Simulation summary

crystal, functional, remark, result
substitutional Au on the S site in freestanding 2H-MoS2 monolayer, rev-vdW-DF2, "a lower bound, as the guest's own compounds aren't counted; not checked against measurements", "formation energy when neutral (Mo-rich, with Au from fcc Au) 2.00 eV; formation energy when neutral (S-rich, with Au from fcc Au) 3.34 eV"
substitutional In on the Mo site in freestanding 2H-MoTe2 monolayer, r2SCAN+rVV10, "a lower bound, as the guest's own compounds aren't counted; not checked against measurements", "formation energy when neutral (Mo-rich, with In from solid In) 2.88 eV; formation energy when neutral (Te-rich, with In from solid In) 2.22 eV"
Cl on S's site beside Cl on S's site in the same plane in free-standing monolayer 2H-WS2, r2SCAN+rVV10, not checked against measurements, formation energy when neutral (from Cl2 gas and α-S) 2.66 eV
Re on W's site beside an adatom of H in free-standing monolayer 2H-WSe2, DFT-HSE06, "the same atoms are lower as another defect; a hybrid suits the metal reservoir poorly; a lower bound, as the guest's own compounds aren't counted; not checked against measurements", "formation energy when neutral (W-rich, with Re from hcp Re and H from H2 gas) 2.51 eV; formation energy when neutral (Se-rich, with Re from hcp Re and H from H2 gas) 0.56 eV"
substitutional Pd on the Mo site in freestanding 2H-MoSe2 monolayer, DFT-HSE06, "a hybrid suits the metal reservoir poorly; a lower bound, as the guest's own compounds aren't counted; not checked against measurements", "formation energy when neutral (Mo-rich, with Pd from fcc Pd) 4.07 eV; formation energy when neutral (Se-rich, with Pd from fcc Pd) 1.76 eV"
O2 occupying one S site in an unsupported 1T-phase ZrS2 monolayer, r2SCAN+rVV10, "the same atoms are lower as another defect; a lower bound, as the guest's own compounds aren't counted; not checked against measurements", "formation energy when neutral (Zr-rich, with O from O2 gas) -6.39 eV; formation energy when neutral (S-rich, with O from O2 gas) -3.79 eV"
isolated molybdenum adatom on an unsupported phosphorene monolayer, rev-vdW-DF2, the same atoms are lower as another defect; not checked against measurements, formation energy when neutral (from bcc Mo) 2.86 eV
Cl atom adsorbed on the surface of a freestanding 1T-SnS2 monolayer, rev-vdW-DF2, not checked against measurements, formation energy when neutral (from Cl2 gas) 0.45 eV
tellurium atom replacing selenium in a free-standing InSe monolayer, rev-vdW-DF2, not checked against measurements, formation energy when neutral (from solid Te and solid Se) 0.43 eV
Au atom occupying the N lattice site of a freestanding h-BN single layer, r2SCAN+rVV10, not checked against measurements, formation energy when neutral (from fcc Au and N2 gas) 8.14 eV
substitutional defect Mo_Zr in an unsupported 1T-ZrSe2 sheet one monolayer thick, DFT-HSE06, "a lower bound, as the guest's own compounds aren't counted; not checked against measurements", "formation energy when neutral (Zr-rich, with Mo from bcc Mo) 3.82 eV; formation energy when neutral (Se-rich, with Mo from bcc Mo) -0.89 eV"
Sb_Ge in free-standing puckered monolayer GeS, r2SCAN+rVV10, not checked against measurements, formation energy when neutral (from solid Sb and diamond-structure Ge) 1.10 eV